Calculated properties

We ran rev-vdW-DF2 on NO adsorbed on Si-terminated C54-TiSi2(111) and found that its adsorption zero-point energy difference, adsorbed minus free state is 0.05 eV, its Bader charge on the adsorbate (net) is -2.07 e, its adsorbate-induced work function change, one adsorbate per 1.36 nm² is 0.04 eV and its harmonic ν_max of the adsorbate is 733 1/cm.
When a 6-atom Ru cluster on TiN(111), with a full layer of O in the places of the next N, and H on one O in three (most favorable adsorption geometry found, cluster unreacted with the surface) is calculated with r2SCAN+rVV10 (remark: this method missed its lab check; a larger cell may hold a lower, longer shape; rests on an intact structure that is metastable against reacting with the surface; an idealized termination), the island binding energy per atom with respect to well-separated adatoms (> 0 if bound) is 2.09 eV, the E_(N−1) + E1 − EN (adsorbed clusters and isolated adatom) is 3.36 eV, the energy per atom relative to the bulk metal is 2.87 eV, the Eb = (E_slab + n E_atom − E_cluster/slab)/n is 3.80 eV, the energy cost of dividing into two surface-bound clusters with 4 and 2 atoms is 4.67 eV and the energy cost of dividing into two surface-bound clusters with 3 and 3 atoms is 4.23 eV.
We ran r2SCAN+rVV10 on the reaction Si-O + HCl → Si-Cl + H-O of one molecule with one Si-O bond in Si2N2O in non-crystalline form (at one 1.63 Å bond selected for low transition-state and product energies, attacked Si coordinated by 3 O and 1 N, leaving O by 2 Si, Si–O–Si angle 120°) (remark: this method missed its lab check on reaction energies; a learned potential made the glass; the attacked bond doesn't fully break) and found that its energy change on reaction, starting from the free gas and the gas-free glass (negative when favoured) is -0.33 eV.
We ran r²SCAN on HfO2 (polar orthorhombic, No. 29) doped with Al on 3.12% of cation sites and F on 1.56% of anion sites (no applied stress, Hf31AlO63F quasirandom supercell (one configuration), homogeneous reversal via polar-spacer layer interchange) (remark: the same calculation in r2SCAN+rVV10 missed its lab check; real films switch at far lower fields) and found that its forward intrinsic coercive field (maximum-slope estimate from the switching path) is 16.0 MV/cm and its theoretical intrinsic coercivity from the steepest slope of the polarization-reversal path, backward is 17.7 MV/cm.
When one HF molecule in amorphous Si28B24N54C8H10 cell representing SiBCN with 8 at.% H (at rest in the lowest-energy site of one cell, centered 2.58 Å from the nearest atom of the pristine glass, shortest contact H–N 1.60 Å) is calculated with r2SCAN+rVV10 (remark: the glass is a bond-switching model; for the intact gas, which may also react with the glass), the net charge of the molecule from Bader analysis is -0.10 e, the intramolecular bond length is 0.993 Å, the Δr_max of the host atoms is 0.15 Å and the energy cost of deforming the glass is 0.07 eV.
When the reaction Co(O)H(g) + e⁻ → CoO⁺(g) + H(g) + 2e⁻ is calculated with PBE0-D3(BJ)//ωB97X-D3(BJ) (remark: not checked against measurements), the Eth (thermochemical, 0 K) is 11.05 eV.
We ran r2SCAN with HSE06 band edges on a carbon substitutional on zirconium in monoclinic ZrO2 (No. 14) (under the most favourable growth conditions for the dopant, Δμ_C = -1.89 eV and Δμ_Zr = -9.04 eV relative to the elemental phases) (remark: not checked against measurements) and found that its formation energy at the VBM for charge state 0 is 1.94 eV, its formation energy at the VBM for charge state -1 is 6.36 eV, its formation energy at the VBM for charge state -2 is 10.87 eV and its formation energy with the Fermi level at midgap is 1.94 eV.
When a primary knock-on oxygen atom in MgO (No. 225) (27.1 eV PKA bonded to 6 Mg, 184-atom supercell, 0 K, recoil along [-0.73 -0.14 -1], 37° from the direction to a bonded neighbor, impact parameter 0.6 Å relative to the O atom 2.9 Å ahead, single trajectory) is calculated with RPBE on r2SCAN geometries (remark: not checked against measurements), the maximum potential energy along the trajectory relative to the perfect crystal is 20.93 eV.
We ran r2SCAN+rVV10 on a single Ir adatom on 2 ML pseudomorphic Rh/Ir(111) (remark: not checked against measurements; the program warned about an electronic state; functionals disagree on its spin; the slab's magnetism may be an artefact; the added element's arrangement is assumed) and found that its adatom migration barrier for hopping in the most favorable direction is 0.290 eV.
We ran r2SCAN+rVV10 on the reaction Si-O + H2O → Si-OH + H-O of one molecule with one Si-O bond in Al2SiO5 in non-crystalline form (at one 1.57 Å bond picked for a low transition state, with the attacked Si bonded to 4 O, and the leaving O to 1 Si and 1 Al at an angle of 147° to the bond, with the molecule beside it, before it reacts) (remark: a learned potential made the glass; other bonds change too) and found that its attacked-Si Bader charge is 3.24 e, its Bader charge on the leaving O atom is -1.61 e, its Bader charge q of the O from the incoming molecule is -1.39 e and its Bader charge on the transferred H atom is 0.68 e.
When substitutional S (Ni site) at the (011) twin boundary of NiSi in the MnP structure (with 3.01 solute atoms per square nanometre) is calculated with PBEsol + Landauer transport (remark: the same calculation in r2SCAN missed its lab check on pure metals' clean boundaries; the solute changed the boundary's structure; may not be converged), the solute contribution to the specific grain boundary resistance is 0.71 fΩ m², the specific resistance is 2.49 fΩ m², the mean electron reflection probability is 58.7 % and the Landauer conductance per unit area is 0.2355 ×10¹⁵ S/m².
We ran r2SCAN+rVV10 on an Al self-adatom on Al(111) with 25 at.% Si in the outermost layer (remark: this method missed its lab check on metal adatoms; the added element's arrangement is assumed) and found that its Eb of the adatom relative to the free atom (negative = bound) is -3.068 eV.